Relaxed structures from a DFT study of Cu on Si's site at the C core of the Frank partial of vacancy type in SiC (P63mc)

They can include metastable forms and reference structures, such as a clean host or a free molecule. Learned potentials proposed many of the starting structures, and made any amorphous part.

The defect in the dipole's cell (C360CuSi359, charge +2, net moment 1 μB), relaxed in r2SCAN:
720
Lattice="15.9459 -19.0004 0.0069 16.0182 19.0004 0.1043 0 0 12.3107" pbc="T T T"
Si 17.699 -13.539 0.029
C 17.717 -11.625 0.035
Si 19.482 -8.425 0.045
Si 12.562 -3.343 0.037
Si 3.532 0.333 0.02
C 3.572 2.263 0.027
Si 21.267 -10.866 0.057
C 21.262 -8.985 0.053
C 19.493 -6.541 0.055
Si 21.248 -5.86 0.062
C 16.048 -4.061 0.062
C 21.263 -3.996 0.076
Si 17.81 -3.437 0.078
C 17.878 -1.563 0.111
C 12.649 -1.49 0.095
Si 10.913 -0.851 0.127
Si 16.141 -0.935 0.105
Si 21.363 -0.912 0.127
C 16.108 0.931 0.13
C 10.931 0.961 0.141
Si 14.372 1.552 0.12
C 9.052 2.933 0.069
Si 5.37 2.972 0.069
C 14.285 3.41 0.104
C 19.486 3.421 0.123
Si 10.758 3.775 0.095
Si 21.244 3.987 0.124
Si 16.03 4.059 0.108
C 5.368 4.91 0.06
C 10.703 5.622 0.083
Si 7.114 5.756 0.069
C 21.272 5.848 0.09
C 16.009 5.931 0.093
Si 12.47 6.388 0.086
Si 17.772 6.573 0.092
C 7.131 7.658 0.062
C 12.477 8.26 0.075
Si 10.669 8.688 0.069
Si 19.534 1.552 0.182
C 21.269 0.916 0.273
Cu 8.938 0.993 0.29
C 8.057 -3.407 1.318
C 25.258 0.46 1.346
Si 8.002 -5.294 1.414
C 16.767 -16.743 1.531
C 13.229 -14.041 1.518
Si 15.024 -13.486 1.54
C 9.732 -11.113 1.508
Si 13.289 -10.833 1.534
C 13.279 -8.943 1.538
C 7.953 -8.408 1.48
Si 11.53 -8.176 1.516
C 11.546 -6.297 1.515
Si 13.36 -5.847 1.547
C 6.184 -5.687 1.476
Si 9.877 -3.115 1.54
C 2.648 -2.888 1.478
Si 4.478 -2.292 1.478
Si 24.232 -1.103 1.53
Si 0.755 0.333 1.503
Si 27.18 0.529 1.493
C 18.607 -14.18 1.57
Si 20.386 -13.474 1.592
C 15.044 -11.57 1.552
C 20.398 -11.562 1.592
Si 18.604 -10.979 1.578
C 18.606 -9.086 1.58
C 23.933 -8.744 1.597
Si 16.838 -8.453 1.567
Si 22.128 -8.296 1.594
C 16.858 -6.566 1.577
C 22.129 -6.431 1.6
Si 18.624 -5.934 1.593
Si 23.876 -5.706 1.593
C 18.659 -4.062 1.612
C 13.419 -3.99 1.57
C 23.853 -3.887 1.588
Si 15.201 -3.423 1.598
Si 20.408 -3.401 1.621
Si 25.505 -2.973 1.587
C 29.116 -2.933 1.575
C 15.276 -1.554 1.631
Si 13.549 -0.922 1.632
C 4.441 -0.335 1.571
C 30.878 -0.303 1.58
C 13.526 0.922 1.648
C 6.328 2.367 1.616
C 27.359 2.517 1.576
Si 2.637 2.903 1.555
Si 29.177 3.025 1.602
Si 8.063 3.294 1.63
C 11.673 3.328 1.648
C 16.889 3.439 1.65
Si 23.871 3.794 1.569
Si 13.412 3.994 1.645
C 8.037 5.211 1.606
C 23.929 5.639 1.581
C 13.372 5.842 1.629
C 18.638 5.932 1.634
Si 25.75 5.991 1.6
Si 9.787 6.106 1.619
Si 15.13 6.54 1.63
Si 20.414 6.505 1.626
C 9.803 7.984 1.61
Si 7.989 8.383 1.599
C 15.129 8.425 1.616
C 20.42 8.389 1.608
Si 23.995 8.703 1.594
Si 13.337 8.947 1.613
Si 18.66 9.078 1.611
C 13.328 10.845 1.599
C 18.652 10.981 1.599
Si 11.52 11.303 1.594
Si 22.211 11.398 1.593
Si 16.868 11.637 1.598
C 11.506 13.216 1.585
C 16.857 13.562 1.588
Si 13.227 14.09 1.581
Si 18.654 14.18 1.588
Si 14.973 16.757 1.577
C 20.496 -1.542 1.658
C 10.011 -1.288 1.711
Si 18.738 -0.936 1.654
C 18.687 0.928 1.707
Si 11.778 1.516 1.671
Si 16.951 1.563 1.671
C 22.085 3.358 1.668
Si 18.638 4.056 1.657
C 8.794 -0.365 1.9
Si 22.162 1.513 1.852
Si 6.117 0.453 2.033
C 7.491 -0.806 2.135
Si 7.22 -2.632 2.809
Si 24.475 1.272 2.829
C 14.031 -16.691 3.038
Si 8.862 -7.889 3.017
C 8.863 -5.997 2.979
Si 5.328 -4.963 3.016
C 5.371 -3.002 2.996
C 1.669 -0.316 3.049
Si 15.856 -16.09 3.067
C 15.907 -14.167 3.082
Si 17.7 -13.539 3.105
Si 12.377 -13.305 3.056
C 17.718 -11.625 3.113
C 12.386 -11.394 3.069
Si 15.943 -10.966 3.096
Si 21.266 -10.869 3.133
Si 10.64 -10.59 3.05
C 15.946 -9.073 3.1
C 21.263 -8.987 3.131
C 10.614 -8.702 3.05
Si 14.19 -8.376 3.082
Si 19.482 -8.426 3.123
Si 24.807 -8.035 3.136
C 14.215 -6.497 3.088
C 19.493 -6.541 3.132
C 24.81 -6.167 3.132
Si 15.999 -5.933 3.114
Si 21.247 -5.86 3.139
Si 10.694 -5.629 3.055
Si 26.531 -5.265 3.13
C 16.048 -4.061 3.135
C 10.758 -3.772 3.08
Si 12.588 -3.369 3.118
Si 23 -3.313 3.125
C 26.501 -3.337 3.125
Si 28.162 -2.333 3.108
C 23.16 -1.417 3.099
C 28.055 -0.272 3.058
Si 3.469 0.321 3.094
Si 29.946 0.357 3.111
C 3.563 2.263 3.099
Si 5.357 3.012 3.141
C 24.69 3.089 3.089
Si 26.537 3.318 3.12
C 5.361 4.928 3.13
C 26.598 5.239 3.139
Si 7.115 5.755 3.146
Si 23.071 6.319 3.129
C 7.133 7.656 3.136
C 23.077 8.192 3.132
Si 10.667 8.687 3.148
Si 21.324 8.947 3.144
C 10.671 10.565 3.135
C 21.312 10.84 3.135
C 15.983 10.985 3.14
Si 14.184 11.556 3.135
Si 19.547 11.584 3.137
C 14.158 13.496 3.123
C 19.543 13.509 3.127
Si 15.938 14.19 3.125
C 15.909 16.12 3.118
Si 17.726 16.755 3.125
C 21.263 -3.996 3.153
Si 17.81 -3.437 3.153
C 17.879 -1.564 3.184
C 12.735 -1.539 3.181
Si 11.045 -0.916 3.205
Si 16.141 -0.938 3.176
Si 21.363 -0.912 3.204
C 11.03 0.88 3.218
C 16.109 0.927 3.2
Si 9.232 0.995 3.244
Si 14.373 1.548 3.192
C 8.975 2.839 3.186
C 14.287 3.406 3.183
C 19.486 3.421 3.2
Si 10.735 3.752 3.182
Si 21.243 3.987 3.202
Si 16.031 4.057 3.186
C 10.685 5.603 3.166
C 21.271 5.847 3.168
C 16.008 5.929 3.171
Si 12.463 6.379 3.165
Si 17.771 6.572 3.17
C 12.473 8.254 3.153
C 17.772 8.466 3.154
Si 15.998 9.081 3.153
C 21.269 0.916 3.35
Si 19.534 1.551 3.258
C 8.051 -3.395 4.4
C 25.257 0.46 4.424
Si 8.004 -5.287 4.498
Si 6.114 0.447 4.492
C 16.766 -16.744 4.61
C 18.607 -14.181 4.649
C 13.229 -14.041 4.595
Si 15.024 -13.486 4.618
C 15.045 -11.571 4.63
C 9.732 -11.113 4.586
Si 13.289 -10.833 4.612
C 13.281 -8.944 4.616
Si 16.838 -8.454 4.644
C 7.953 -8.409 4.559
Si 11.531 -8.179 4.595
C 11.551 -6.302 4.595
Si 13.366 -5.856 4.629
C 6.186 -5.686 4.554
Si 9.869 -3.083 4.601
C 2.638 -2.892 4.555
Si 4.462 -2.295 4.552
Si 24.231 -1.103 4.608
C 4.389 -0.337 4.635
Si 0.755 0.333 4.589
Si 27.18 0.529 4.57
Si 2.635 2.903 4.635
Si 23.871 3.794 4.647
Si 20.385 -13.475 4.675
C 20.399 -11.562 4.671
Si 18.604 -10.979 4.655
C 18.606 -9.086 4.657
C 23.932 -8.744 4.674
Si 22.127 -8.296 4.672
C 16.858 -6.566 4.654
C 22.128 -6.431 4.677
Si 18.623 -5.933 4.671
Si 23.876 -5.706 4.67
C 18.659 -4.062 4.689
C 13.432 -4.005 4.655
C 23.852 -3.887 4.666
Si 15.211 -3.428 4.679
Si 20.408 -3.402 4.698
Si 25.505 -2.973 4.665
C 29.116 -2.933 4.653
C 15.304 -1.562 4.715
C 20.496 -1.542 4.734
C 10.019 -1.241 4.747
Si 13.588 -0.932 4.716
Si 18.738 -0.937 4.731
C 30.878 -0.304 4.662
C 13.56 0.913 4.735
Si 11.824 1.49 4.746
Si 16.951 1.561 4.748
C 6.29 2.403 4.693
C 27.359 2.516 4.653
Si 29.177 3.025 4.68
Si 8.018 3.318 4.71
C 11.669 3.304 4.721
C 16.889 3.436 4.727
C 22.085 3.357 4.746
Si 13.409 3.987 4.719
Si 18.638 4.055 4.735
C 8.025 5.216 4.693
C 23.929 5.639 4.659
C 13.368 5.836 4.706
C 18.638 5.931 4.712
Si 25.75 5.991 4.678
Si 9.777 6.103 4.7
Si 15.127 6.537 4.707
Si 20.414 6.505 4.704
C 9.802 7.981 4.689
Si 7.988 8.382 4.678
C 15.127 8.423 4.694
C 20.419 8.388 4.687
Si 23.995 8.703 4.673
Si 13.335 8.944 4.69
Si 18.66 9.078 4.69
C 13.327 10.842 4.676
C 18.651 10.98 4.679
Si 11.519 11.302 4.672
Si 22.212 11.399 4.672
Si 16.867 11.636 4.677
C 11.505 13.216 4.663
C 16.854 13.56 4.666
Si 13.226 14.09 4.659
Si 18.65 14.177 4.665
Si 14.973 16.756 4.656
C 8.806 -0.208 4.834
C 18.686 0.927 4.783
Si 22.16 1.513 4.93
C 7.461 -0.7 5.142
Si 7.229 -2.546 5.864
Si 24.474 1.272 5.908
C 14.031 -16.691 6.116
Si 15.855 -16.089 6.145
Si 12.378 -13.305 6.133
C 12.387 -11.394 6.147
Si 10.64 -10.591 6.128
C 10.614 -8.703 6.128
Si 8.864 -7.889 6.094
C 8.867 -5.997 6.055
Si 10.695 -5.621 6.125
Si 5.338 -4.947 6.091
C 10.758 -3.757 6.143
C 5.383 -2.973 6.068
C 1.691 -0.311 6.134
C 28.054 -0.272 6.136
C 15.906 -14.167 6.159
Si 17.699 -13.539 6.183
C 17.718 -11.625 6.19
Si 15.943 -10.967 6.173
Si 21.265 -10.864 6.212
C 15.947 -9.074 6.178
C 21.261 -8.984 6.209
Si 14.191 -8.378 6.161
Si 19.481 -8.424 6.201
Si 24.807 -8.035 6.213
C 14.218 -6.502 6.17
C 19.492 -6.54 6.21
C 24.809 -6.167 6.209
Si 16 -5.935 6.194
Si 21.247 -5.859 6.217
Si 26.53 -5.265 6.208
C 16.052 -4.064 6.217
C 21.262 -3.995 6.231
Si 12.592 -3.369 6.191
Si 17.813 -3.438 6.233
Si 22.999 -3.313 6.203
C 26.5 -3.337 6.203
Si 28.162 -2.333 6.186
C 23.158 -1.417 6.177
Si 3.515 0.333 6.174
Si 29.944 0.357 6.19
C 3.561 2.264 6.181
Si 5.352 2.982 6.222
C 24.69 3.089 6.167
Si 26.537 3.318 6.197
C 5.36 4.918 6.213
C 26.598 5.239 6.217
C 10.683 5.596 6.24
Si 7.108 5.762 6.225
C 21.272 5.847 6.246
C 16.008 5.928 6.248
Si 23.071 6.319 6.207
Si 12.46 6.375 6.242
Si 17.771 6.572 6.248
C 7.129 7.661 6.217
C 23.077 8.193 6.211
C 12.472 8.251 6.231
C 17.772 8.465 6.232
Si 10.666 8.687 6.225
Si 21.325 8.948 6.222
Si 15.997 9.081 6.23
C 10.671 10.565 6.212
C 21.313 10.842 6.213
C 15.983 10.985 6.218
Si 14.183 11.555 6.213
Si 19.55 11.589 6.214
C 14.158 13.496 6.201
C 19.55 13.518 6.204
Si 15.939 14.191 6.203
C 15.911 16.122 6.197
Si 17.73 16.76 6.205
C 17.888 -1.566 6.266
C 12.742 -1.539 6.251
Si 11.049 -0.912 6.26
Si 16.154 -0.94 6.259
Si 21.361 -0.913 6.282
C 11.041 0.884 6.29
C 16.119 0.926 6.285
Si 9.241 0.999 6.334
Si 14.387 1.544 6.274
Si 19.531 1.55 6.337
C 8.961 2.837 6.253
C 14.287 3.403 6.259
C 19.485 3.42 6.278
Si 10.73 3.742 6.254
Si 21.243 3.986 6.28
Si 16.03 4.055 6.263
C 21.267 0.916 6.428
C 8.061 -3.389 7.457
C 25.258 0.46 7.502
C 7.954 -8.406 7.636
C 6.189 -5.679 7.629
Si 8.007 -5.282 7.567
C 2.649 -2.884 7.633
Si 4.479 -2.283 7.626
Si 27.18 0.529 7.648
C 16.765 -16.743 7.688
C 18.605 -14.179 7.727
C 13.229 -14.041 7.673
Si 15.024 -13.486 7.696
Si 20.382 -13.47 7.748
C 15.045 -11.57 7.708
C 20.398 -11.559 7.748
C 9.732 -11.113 7.664
Si 18.603 -10.978 7.733
Si 13.289 -10.833 7.69
C 18.605 -9.085 7.735
C 13.28 -8.943 7.695
Si 16.837 -8.453 7.723
Si 22.127 -8.295 7.75
Si 11.53 -8.176 7.671
C 16.858 -6.566 7.734
C 11.549 -6.297 7.669
Si 13.365 -5.855 7.707
Si 23.876 -5.706 7.748
C 13.43 -4.004 7.732
C 23.852 -3.887 7.744
Si 9.879 -3.087 7.671
Si 25.505 -2.973 7.743
C 29.116 -2.933 7.731
Si 24.231 -1.103 7.686
C 4.436 -0.325 7.722
C 30.877 -0.303 7.738
Si 0.754 0.334 7.661
C 27.359 2.516 7.731
Si 2.633 2.904 7.712
Si 23.871 3.794 7.724
C 23.929 5.639 7.736
Si 11.519 11.303 7.749
Si 22.213 11.402 7.748
C 11.506 13.216 7.74
C 16.858 13.564 7.743
Si 13.226 14.09 7.737
Si 18.656 14.183 7.742
Si 14.973 16.757 7.733
C 23.932 -8.742 7.753
C 22.128 -6.431 7.755
Si 18.623 -5.933 7.75
C 18.659 -4.061 7.77
Si 15.211 -3.428 7.757
Si 20.408 -3.402 7.777
C 15.304 -1.562 7.794
C 20.496 -1.542 7.815
C 10.047 -1.249 7.811
Si 13.588 -0.932 7.791
Si 18.739 -0.937 7.813
C 8.844 -0.245 7.846
C 13.561 0.913 7.815
Si 11.827 1.491 7.821
Si 16.951 1.561 7.831
C 6.298 2.39 7.77
Si 29.178 3.025 7.758
Si 8.018 3.321 7.781
C 11.67 3.304 7.794
C 16.89 3.436 7.805
C 22.085 3.357 7.824
Si 13.41 3.987 7.795
Si 18.638 4.055 7.812
C 8.024 5.218 7.769
C 13.369 5.836 7.783
C 18.638 5.931 7.79
Si 25.75 5.991 7.756
Si 9.776 6.104 7.774
Si 15.128 6.537 7.784
Si 20.414 6.505 7.782
C 9.801 7.982 7.765
Si 7.987 8.384 7.755
C 15.127 8.423 7.771
C 20.419 8.389 7.764
Si 23.995 8.704 7.75
Si 13.335 8.944 7.767
Si 18.661 9.079 7.767
C 13.327 10.843 7.754
C 18.653 10.982 7.756
Si 16.869 11.638 7.754
C 18.687 0.927 7.866
Si 22.161 1.513 8.007
C 7.526 -0.718 8.144
Si 6.118 0.48 8.131
Si 7.25 -2.589 8.933
Si 24.474 1.272 8.985
C 8.863 -5.989 9.133
C 5.395 -2.968 9.143
C 14.031 -16.691 9.195
Si 15.856 -16.089 9.224
C 15.907 -14.167 9.238
Si 12.377 -13.305 9.211
C 12.386 -11.393 9.225
Si 10.64 -10.589 9.206
C 10.613 -8.7 9.205
Si 14.19 -8.376 9.24
Si 8.863 -7.884 9.172
Si 10.694 -5.622 9.202
Si 5.341 -4.948 9.168
C 10.757 -3.759 9.219
C 1.676 -0.313 9.207
C 28.056 -0.272 9.214
C 24.69 3.089 9.245
Si 17.7 -13.539 9.262
C 17.718 -11.625 9.269
Si 15.943 -10.966 9.252
Si 21.264 -10.866 9.291
C 15.946 -9.073 9.257
C 21.261 -8.985 9.287
Si 19.481 -8.425 9.279
Si 24.807 -8.034 9.291
C 14.215 -6.497 9.251
C 19.493 -6.54 9.288
C 24.81 -6.166 9.287
Si 15.999 -5.933 9.274
Si 21.247 -5.859 9.295
Si 26.53 -5.264 9.285
C 16.047 -4.061 9.298
C 21.263 -3.995 9.31
Si 12.591 -3.368 9.268
Si 17.81 -3.437 9.313
Si 23 -3.313 9.281
C 26.5 -3.336 9.28
Si 28.162 -2.332 9.264
C 17.879 -1.564 9.348
C 12.742 -1.538 9.327
C 23.16 -1.417 9.255
Si 11.058 -0.914 9.333
Si 16.142 -0.939 9.343
Si 3.478 0.327 9.251
Si 29.947 0.357 9.268
C 3.562 2.268 9.259
C 8.968 2.833 9.313
Si 5.351 3.023 9.299
Si 26.537 3.318 9.275
C 14.289 3.406 9.335
Si 10.737 3.751 9.325
Si 16.032 4.057 9.34
C 5.358 4.935 9.288
C 26.598 5.239 9.295
C 10.684 5.601 9.314
Si 7.111 5.766 9.3
C 21.272 5.847 9.323
C 16.009 5.93 9.325
Si 23.071 6.32 9.284
Si 12.463 6.378 9.319
Si 17.772 6.573 9.325
C 7.13 7.663 9.295
C 23.076 8.193 9.287
C 12.473 8.254 9.308
C 17.772 8.467 9.309
Si 10.667 8.688 9.301
Si 21.325 8.949 9.299
Si 15.998 9.082 9.307
C 10.671 10.565 9.289
C 21.314 10.844 9.29
C 15.984 10.986 9.294
Si 14.184 11.556 9.29
Si 19.552 11.59 9.292
C 14.159 13.497 9.278
C 19.553 13.521 9.281
Si 15.94 14.192 9.28
C 15.912 16.122 9.274
Si 17.731 16.758 9.282
Si 21.363 -0.912 9.361
C 11.032 0.881 9.363
C 16.11 0.927 9.369
Si 9.238 0.996 9.423
Si 14.375 1.548 9.357
Si 19.534 1.551 9.416
C 19.486 3.421 9.356
Si 21.244 3.987 9.357
C 21.269 0.916 9.506
C 8.05 -3.373 10.548
Si 8.002 -5.276 10.649
Si 6.156 0.466 10.626
C 25.258 0.46 10.579
C 9.732 -11.112 10.741
C 7.952 -8.407 10.712
Si 11.53 -8.175 10.748
C 11.547 -6.296 10.748
C 6.188 -5.679 10.708
C 2.652 -2.885 10.71
Si 4.48 -2.282 10.708
Si 0.76 0.334 10.746
Si 27.18 0.529 10.726
C 16.768 -16.743 10.768
C 18.608 -14.18 10.806
C 13.229 -14.041 10.751
Si 15.024 -13.485 10.773
Si 20.386 -13.475 10.834
C 15.044 -11.57 10.785
C 20.399 -11.562 10.829
Si 18.604 -10.979 10.812
Si 13.289 -10.833 10.768
C 18.606 -9.086 10.813
C 13.279 -8.943 10.772
C 23.933 -8.742 10.831
Si 16.838 -8.453 10.801
Si 22.127 -8.295 10.828
C 16.858 -6.566 10.812
C 22.129 -6.431 10.833
Si 18.623 -5.933 10.827
Si 13.361 -5.847 10.788
Si 23.876 -5.706 10.826
C 18.659 -4.062 10.847
C 13.42 -3.991 10.818
C 23.853 -3.887 10.821
Si 15.202 -3.423 10.838
Si 9.873 -3.104 10.751
Si 25.505 -2.973 10.82
C 29.117 -2.932 10.808
Si 24.232 -1.103 10.764
C 8.782 -0.356 10.781
C 4.424 -0.324 10.789
C 30.881 -0.303 10.818
C 6.307 2.406 10.843
C 27.359 2.517 10.809
Si 2.638 2.903 10.794
Si 29.177 3.026 10.836
Si 23.871 3.794 10.802
C 8.03 5.223 10.844
C 23.929 5.639 10.814
Si 25.75 5.992 10.833
C 9.802 7.985 10.842
Si 7.988 8.384 10.834
C 15.129 8.425 10.848
C 20.42 8.389 10.841
Si 23.995 8.704 10.827
Si 13.337 8.948 10.844
Si 18.661 9.08 10.845
C 13.328 10.845 10.831
C 18.653 10.984 10.833
Si 11.52 11.303 10.827
Si 22.213 11.402 10.827
Si 16.869 11.639 10.831
C 11.506 13.217 10.818
C 16.859 13.564 10.821
Si 13.227 14.091 10.814
Si 18.657 14.183 10.82
Si 14.975 16.758 10.811
Si 20.408 -3.401 10.855
C 15.28 -1.555 10.88
C 20.496 -1.542 10.892
C 10.001 -1.255 10.854
Si 13.555 -0.921 10.88
Si 18.738 -0.936 10.89
C 13.529 0.922 10.901
C 18.687 0.928 10.942
Si 11.781 1.516 10.906
Si 16.952 1.563 10.909
Si 8.048 3.314 10.852
C 11.678 3.326 10.863
C 16.889 3.439 10.883
C 22.085 3.358 10.902
Si 13.416 3.994 10.869
Si 18.638 4.056 10.89
C 13.373 5.842 10.859
C 18.638 5.932 10.867
Si 9.784 6.108 10.853
Si 15.13 6.54 10.861
Si 20.414 6.506 10.859
Si 22.162 1.513 11.085
C 7.549 -0.649 11.352
Si 7.255 -2.552 12.05
Si 24.475 1.272 12.062
Si 8.862 -7.889 12.248
C 8.862 -5.997 12.207
Si 5.342 -4.945 12.248
C 5.397 -2.965 12.227
C 14.031 -16.691 12.271
Si 15.856 -16.089 12.301
C 15.906 -14.167 12.315
Si 12.377 -13.305 12.289
C 12.386 -11.394 12.302
Si 15.942 -10.966 12.329
Si 10.64 -10.589 12.283
C 15.945 -9.073 12.334
C 10.613 -8.701 12.282
Si 14.19 -8.376 12.316
C 14.215 -6.498 12.325
Si 15.999 -5.933 12.349
Si 10.69 -5.625 12.281
C 10.743 -3.762 12.302
Si 28.162 -2.333 12.341
C 23.16 -1.417 12.332
C 1.703 -0.311 12.288
C 28.055 -0.272 12.291
Si 29.944 0.357 12.344
C 24.691 3.089 12.322
Si 24.807 -8.035 12.369
C 24.81 -6.166 12.364
Si 26.531 -5.264 12.363
Si 23 -3.313 12.359
C 26.501 -3.337 12.358
Si 26.537 3.318 12.353
C 26.597 5.239 12.372
Si 23.071 6.32 12.362
C 23.077 8.193 12.365
C 17.772 8.466 12.386
Si 21.325 8.948 12.376
Si 15.998 9.083 12.385
C 10.671 10.566 12.367
C 21.313 10.842 12.367
C 15.984 10.986 12.372
Si 14.184 11.557 12.368
Si 19.552 11.59 12.37
C 14.159 13.498 12.356
C 19.553 13.521 12.36
Si 15.941 14.192 12.358
C 15.915 16.123 12.351
Si 17.736 16.761 12.36
